{"formula": "Gd6Zn23", "sg": "Fm-3m", "xc": "r2SCAN meta-GGA", "mean Bader charge (Gd) [e]": 1.27, "mean Bader charge (Zn) [e]": -0.33}
{"formula": "BCo₃FeY", "sg": "P6/mmm", "xc": "r2SCAN meta-GGA", "mean Bader charge (Y) [e]": 1.66, "mean Bader charge (Fe) [e]": -0.04, "mean Bader charge (Co) [e]": -0.35, "mean Bader charge (B) [e]": -0.58}
{"formula": "Ag₂Br₈Ge₃", "sg": "C2/m", "xc": "r2SCAN+rVV10", "mean Bader charge (Ag) [e]": 0.52, "mean Bader charge (Ge) [e]": 0.99, "mean Bader charge (Br) [e]": -0.50}
{"formula": "MnSnTe₄Tl₂", "sg": "I4̄2m", "xc": "r2SCAN+rVV10", "mean Bader charge (Tl) [e]": 0.49, "mean Bader charge (Mn) [e]": 0.96, "mean Bader charge (Sn) [e]": 0.78, "mean Bader charge (Te) [e]": -0.68}
{"formula": "InNiPdTi", "sg": "F4̄3m", "xc": "r2SCAN meta-GGA", "mean Bader charge (Ti) [e]": 1.44, "mean Bader charge (Ni) [e]": -0.64, "mean Bader charge (Pd) [e]": -1.06, "mean Bader charge (In) [e]": 0.26}
{"formula": "ScPd4Cu", "sg": "Cmmm", "xc": "r2SCAN meta-GGA", "mean Bader charge (Sc) [e]": 1.64, "mean Bader charge (Pd) [e]": -0.40, "mean Bader charge (Cu) [e]": -0.03}
{"formula": "MgTe3O8", "sg": "C2/c", "xc": "r2SCAN meta-GGA", "mean Bader charge (Mg) [e]": 1.80, "mean Bader charge (Te) [e]": 2.78, "mean Bader charge (O) [e]": -1.27}
{"formula": "KBaBiO4", "sg": "I4mm", "xc": "r2SCAN meta-GGA", "mean Bader charge (K) [e]": 0.84, "mean Bader charge (Ba) [e]": 1.59, "mean Bader charge (Bi) [e]": 2.57, "mean Bader charge (O) [e]": -1.25}
{"formula": "GaCr2V2S8", "sg": "Imm2", "xc": "r2SCAN meta-GGA", "mean Bader charge (Ga) [e]": 1.33, "mean Bader charge (Cr) [e]": 1.40, "mean Bader charge (V) [e]": 1.55, "mean Bader charge (S) [e]": -0.90}
{"formula": "AuPd₅V₂", "sg": "Pbam", "xc": "r2SCAN meta-GGA", "mean Bader charge (V) [e]": 1.26, "mean Bader charge (Pd) [e]": -0.39, "mean Bader charge (Au) [e]": -0.56}
{"formula": "AsNa", "sg": "P2₁2₁2₁", "xc": "r2SCAN meta-GGA", "mean Bader charge (Na) [e]": 0.83, "mean Bader charge (As) [e]": -0.83}
{"formula": "Pt3SnBi5", "sg": "P2/m", "xc": "r2SCAN+rVV10", "mean Bader charge (Pt) [e]": -0.92, "mean Bader charge (Sn) [e]": 0.66, "mean Bader charge (Bi) [e]": 0.42}